At the SCAN+rVV10 level, the (100) surface of MgNiP (P4/nmm) (5.6 Å film) (remark: doubtful: it includes the strain energy of another functional's geometry) shows a surface energy σ of 1.35 J m⁻².
At the SevenNet-l3i5 (machine-learned potential) level, a (001)-oriented InTaO4 surface (C2/m) (13.2 Å film) shows a surface energy σ of 0.97 J m⁻².
According to DFT-PBEsol, a (110)-oriented CrIr5 surface (Amm2) (3.4 Å film) has a surface energy σ of 3.25 J m⁻².
According to MS-PBEl, the (101) surface of TaSn2 (I4/mcm) (4.3 Å film) (remark: doubtful: it includes the strain energy of another functional's geometry) has a surface energy σ of 1.04 J m⁻².
At the DFT-HSE06 level, the (001) surface of Pt5Ni7 (C2/m) (16.4 Å film) (remark: doubtful: it includes the strain energy of another functional's geometry) shows a surface energy σ of 2.03 J m⁻².
According to DFT-HSE06, the (101) surface of KGaPo2 (I4/mcm) (11.0 Å film) has a surface energy σ of 0.23 J m⁻².
At the PET-OMAD-S (machine-learned potential) level, a (11-20)-oriented Hf4Sb2AsP surface (P-3m1) (7.6 Å film) shows a surface energy σ of 1.53 J m⁻².
At the SevenNet-l3i5 (machine-learned potential) level, a (001)-oriented Y2NiSi2 surface (C2/m) (8.8 Å film) shows a surface energy σ of 1.19 J m⁻².
According to HISS, a (110)-oriented Ag8In3 surface (C2/m) (7.4 Å film) (remark: doubtful: it includes the strain energy of another functional's geometry) has a surface energy σ of 0.83 J m⁻².
At the PET-OMat-S (machine-learned potential) level, a (010)-oriented Cu2SnTe3 surface (Imm2) (6.4 Å film) shows a surface energy σ of 0.27 J m⁻².
At the DFT-r2SCAN level, a (001)-oriented ScFe4P2 surface (P42/mnm) (3.5 Å film) shows a surface energy σ of 1.96 J m⁻².
At the PET-OMat-S (machine-learned potential) level, the (100) surface of FePt4Ni3 (I4/mmm) (3.8 Å film) shows a surface energy σ of 2.11 J m⁻².
At the r²SCAN+SOC level, a (100)-oriented Sc3Pd7 surface (C2/m) (21.1 Å film) (remark: doubtful: it includes the strain energy of another functional's geometry) shows a surface energy σ of 1.52 J m⁻².
According to DFT-r2SCAN, a (010)-oriented La2YRhPd2Sn3 surface (Amm2) (13.1 Å film) has a surface energy σ of 1.13 J m⁻².
According to DFT-HSE06, a (110)-oriented HfNi8 surface (I4/mmm) (10.7 Å film) (remark: doubtful: it includes the strain energy of another functional's geometry) has a surface energy σ of 1.82 J m⁻².
According to SevenNet-l3i5 (machine-learned potential), a (010)-oriented Mg3In2Ga surface (Cmmm) (13.6 Å film) has a surface energy σ of 0.46 J m⁻².